DFT results

We ran r2SCAN on In4AlN5 in R3m and found that its density is 6.338 g/cm³, its mean distance to the nearest neighbour is 2.075 Å, its lattice constant a is 3.445 Å, its lattice constant c is 42.54 Å and its mean distance from the N site to its 4 nearest neighbours is 2.117 Å. We ran PBEsol on KRbCr2O3 in R-3m and found that its density is 2.780 g/cm³, its mean distance to the nearest neighbour is 2.179 Å, its lattice constant a is 6.009 Å, its lattice constant c is 15.85 Å and its mean distance from the Cr site to its 3 nearest neighbours is 1.817 Å. We ran PBEsol on Li2TaNbS6 in R3 and found that its density is 4.296 g/cm³, its mean distance to the nearest neighbour is 2.374 Å, its lattice constant a is 6.232 Å, its lattice constant c is 33.11 Å and its mean distance from the S site to its 4 nearest neighbours is 2.490 Å. We ran PBE+D3(BJ) on WMo2VTeO7 in Cm and found that its density is 7.010 g/cm³, its mean distance to the nearest neighbour is 2.058 Å, its lattice constant a is 22.97 Å, its lattice constant b is 2.853 Å, its lattice constant c is 4.921 Å and its β of the conventional cell is 101.8 °. When GaAl3N4 in Pmc21 (Pmc21 order with 33% unlike pairs) is calculated with PBE, the density is 3.932 g/cm³, the mean distance to the nearest neighbour is 1.908 Å, the lattice constant a is 3.151 Å, the lattice constant b is 10.91 Å and the lattice constant c is 5.081 Å. When MnFeTi4O8 in F-43m (-1% (001) biaxial strain) is calculated with PBEsol, the density is 4.794 g/cm³, the mean distance to the nearest neighbour is 1.975 Å, the shortest distance from Ti to its first shell of neighbours is 2.024 Å, the longest distance from Ti to its first shell of neighbours is 2.039 Å and the strain normal to the (001) plane is 1.417 %. When InGa2As2Bi in P3m1 is calculated with PBE, the density is 5.889 g/cm³, the mean distance to the nearest neighbour is 2.609 Å, the lattice constant a is 4.279 Å, the lattice constant c is 10.90 Å and the mean distance from the Bi site to its 4 nearest neighbours is 2.844 Å. We ran PBEsol on Cs4GaPCl12 in R-3m and found that its density is 3.291 g/cm³, its mean distance to the nearest neighbour is 2.517 Å, its lattice constant a is 7.285 Å, its lattice constant c is 34.84 Å and its mean distance from the P site to its 6 nearest neighbours is 2.157 Å. We ran PBE on CaSrCrBiSe6 in F-43m and found that its density is 5.029 g/cm³, its mean distance to the nearest neighbour is 2.729 Å, its lattice constant a is 10.44 Å and its mean distance from the Ca site to its 12 nearest neighbours is 3.696 Å. We ran PBEsol on NaAsSeTe in R3m and found that its density is 5.008 g/cm³, its mean distance to the nearest neighbour is 2.818 Å, its lattice constant a is 4.018 Å, its lattice constant c is 21.67 Å and its mean distance from the As site to its 6 nearest neighbours is 2.791 Å. When CsTlCl3 in Fm-3m (-2% (001) biaxial strain) is calculated with r2SCAN, the density is 4.372 g/cm³, the mean distance to the nearest neighbour is 2.878 Å, the shortest distance from Cs to its first shell of neighbours is 3.871 Å, the longest distance from Cs to its first shell of neighbours is 3.929 Å and the strain normal to the (001) plane is 0.973 %. When SnGe in F-43m is calculated with LDA, the density is 5.718 g/cm³, the mean distance to the nearest neighbour is 2.623 Å, the lattice constant a is 6.058 Å and the mean distance from the Sn site to its 4 nearest neighbours is 2.623 Å.